Calculated properties

With DFT (LDA), we obtain for CoNiW2P4 in P-3m1, #164 ([0001], [1-100] shear strain component = +1.5%) a D(E) averaged from about 0.2 eV below to about 0.2 eV above EF of 0.331 states/eV per atom.

With AM05, we obtain for MnAg2Sn in Fm-3m, #225 (using the MnPd2Sn cell parameters) a D(E) averaged from about 0.2 eV below to about 0.2 eV above EF of 0.342 states/eV per atom, a mean carrier speed at the Fermi energy of 7.078 10⁵ m/s, a spin polarization near the Fermi level of -35.01 % and a maximum spin magnetic moment on a single atom of 3.937 μB.

Calculations on YHfSb in P4/nmm, #129 with r2SCAN+rVV10 yield a D(E) averaged from about 0.2 eV below to about 0.2 eV above EF of 0.736 states/eV per atom.

Calculations on In2AlAs3 in I4/mmm (on the lattice of In2GaAs3) with TM yield a D(E) averaged from about 0.2 eV below to about 0.2 eV above EF of 0.502 states/eV per atom.

With vdW-DF-cx, we obtain for Ti3Cu in Pm-3m, #221 a D(E) averaged from about 0.2 eV below to about 0.2 eV above EF of 1.668 states/eV per atom and a mean carrier speed at the Fermi energy of 1.672 10⁵ m/s.

Calculations on MnFePdNi5 in P4/mmm, #123 with DFT-PBEsol yield a D(E) averaged from about 0.2 eV below to about 0.2 eV above EF of 0.760 states/eV per atom, a spin polarization near the Fermi level of -36.66 % and a maximum spin magnetic moment on a single atom of 3.249 μB.

Calculations on Mn3NbFe2 in P4/mmm, #123 with DFT (LDA) (remark: doubtful: it relaxed to a cell whose proportions differ from the given one's by over 8%) yield a D(E) averaged from about 0.2 eV below to about 0.2 eV above EF of 1.429 states/eV per atom, a spin polarization near the Fermi level of 36.37 % and a maximum spin magnetic moment on a single atom of 1.738 μB.

Calculations on Ti2GaC in R3m, #160 with GAM yield a D(E) averaged from about 0.2 eV below to about 0.2 eV above EF of 0.324 states/eV per atom and a mean carrier speed at the Fermi energy of 4.465 10⁵ m/s.

Calculations on Fe5Sn in P-3m1 (-3% biaxial strain in the (0001) plane) with DFT-r2SCAN yield a D(E) averaged from about 0.2 eV below to about 0.2 eV above EF of 0.574 states/eV per atom, a spin polarization near the Fermi level of -37.40 %, a maximum spin magnetic moment on a single atom of 2.805 μB, a strain energy of 27.89 meV per atom and an average in-plane stress (tensile positive) of -10.90 GPa.

With optPBE-vdW, we obtain for Sr2Au2TiSe5 in C2/m, #12 a D(E) averaged from about 0.2 eV below to about 0.2 eV above EF of 0.222 states/eV per atom.

Calculations on In2SnAs in P6_3/mmc, #194 with DFT-PBEsol yield a D(E) averaged from about 0.2 eV below to about 0.2 eV above EF of 0.419 states/eV per atom.

With DFT-r2SCAN, we obtain for Nb3Ru in Cmcm, #63 (+3% (001) biaxial strain) a D(E) averaged from about 0.2 eV below to about 0.2 eV above EF of 0.582 states/eV per atom, a strain energy of 25.53 meV per atom and an average in-plane stress (tensile positive) of 7.987 GPa.

Calculations on TiCo4Ge3 in I4/mmm, #139 with BEEF-vdW yield a D(E) averaged from about 0.2 eV below to about 0.2 eV above EF of 0.670 states/eV per atom, a spin polarization near the Fermi level of -28.56 % and a maximum spin magnetic moment on a single atom of 0.921 μB.

With DFT (LDA), we obtain for D03 Cu3Sn a D(E) averaged from about 0.2 eV below to about 0.2 eV above EF of 0.214 states/eV per atom and a mean carrier speed at the Fermi energy of 12.31 10⁵ m/s.

With AM05, we obtain for NiAu in R-3m, #166 (using the PdAu cell parameters) a D(E) averaged from about 0.2 eV below to about 0.2 eV above EF of 1.494 states/eV per atom, a mean carrier speed at the Fermi energy of 2.613 10⁵ m/s, a spin polarization near the Fermi level of -72.62 % and a maximum spin magnetic moment on a single atom of 0.552 μB.

Calculations on Ag2InBi3 in Amm2, #38 (+1% (001) biaxial strain) with MGGAC yield a D(E) averaged from about 0.2 eV below to about 0.2 eV above EF of 0.403 states/eV per atom.